1. Fe3Ni4Al in I4/mmm: HSE06 calculated Eg 0.00 eV
2. SiC in P3m1: r2SCAN+D3(BJ)-ATM calculated largest gap near EF 2.111 eV, calculated ε(lowest unoccupied) − ε(highest occupied) 2.111 eV; vs measured: SiC (4H, P63mc): band gap 3.26 eV (indirect)
3. Nb2VMo in F-43m: PBEsol calculated Eg 0.00 eV
4. (11-20) hexagonal Sr2PdGa3 surface in P-6m2, 6.5 Å film: r²SCAN electron work function 3.45 eV
5. Ba3Pt7Cu2 in R-3m, neutral Pt vacancy (7-fold site), 36-atom cell: HSE06 electronic DOS in a window of about ±0.4 eV centered on the Fermi energy 0.257 states/eV per atom
6. (111) cubic RhNi3 surface in Pm-3m, 4.1 Å film: rVV10 net magnetization 0.85 μB per atom
7. WRuNi2 in I-4m2: LDA electronic DOS in a window of about ±0.2 eV centered on the Fermi energy 0.898 states/eV per atom, average electron speed at the Fermi level 2.768 10⁵ m/s
8. (010) Rh2O3(II)-type Ga2O3 surface, 10.0 Å film: HSE06 EA 5.00 eV; vs measured: Ga2O3 (β): electron affinity 4 eV (bulk)
9. (101) tetragonal Hf2TaGe2 surface in P4/mbm, 9.8 Å film: GAM electron work function 3.75 eV
10. cubic La3Li3Sb4 in I-43d: PBEsol volume 24.2 Å³/atom
11. (010) monoclinic Mg2C3 surface in C2/m, 9.3 Å film: HSE06 calculated Eg 2.48 eV
12. K2VBr6, (111) thin film, about 12 Å thick (on the ordered crystal's own axes), with Cs for the outermost K: r²SCAN (remark: doubtful: the average over energy may be far from the value at the Fermi level itself, and can even change the other way) electronic DOS in a window of about ±0.2 eV centered on the Fermi energy 0.522 states/eV per atom
13. (100) monoclinic Hf2Te surface in C2/m, 22.6 Å film: rev-vdW-DF2 electronic DOS in a window of about ±0.2 eV centered on the Fermi energy 0.692 states/eV per atom
14. monoclinic Ca4Rh2Zn3 in C2/m: r²SCAN unit-cell parameter a 15.79 Å, lattice parameter b 3.988 Å, lattice constant c 7.091 Å, mass per unit volume 4.443 g/cc, average nearest-neighbor distance 2.698 Å, conventional unit cell angle β 109.7 degrees
15. trigonal In8P4As3Sb in P3m1, substitutional S on the As site (site 3 of 3), 1 in 9: HSE06 calculated ε(lowest unoccupied) − ε(highest occupied) 0.000 eV
16. hexagonal La3TiBi5 in P63/mcm: r²SCAN E_form -0.94 eV/atom
17. NiAlGe in F-43m, (110) surface, 9.9 Å film: r2SCAN+rVV10 electron work function 4.78 eV
18. Ca2In2Bi3, (001) thin film, about 10 Å thick ({0001} on the underlying hexagonal axes), with Ga for the outermost In: LDA calculated Eg 0.00 eV
19. MoCrC in P3m1, neutral Cr vacancy, 27-atom cell: MGGAC electronic DOS in a window of about ±0.4 eV centered on the Fermi energy 0.650 states/eV per atom
20. orthorhombic Zr3N2 in Immm: r2SCAN+SOC E_form -1.61 eV/atom
21. orthorhombic Hf2NiSi3 in Fmmm, substitutional Ge on the Si site (site 1 of 2), 1 in 18: r2SCAN+SOC electronic DOS in a window of about ±0.4 eV centered on the Fermi energy 0.238 states/eV per atom
22. FePt5 in P-62m: SevenNet-0 (machine-learned potential) volume 15.0 Å³/atom
23. orthorhombic Pd2PtAgO6 in Cmmm: MACE-MPA-0 (machine-learned potential) volume 12.0 Å³/atom
24. (11-20) rhombohedral GaAl2B2As5 surface in R3m, 7.5 Å film: PBEsol EA 4.38 eV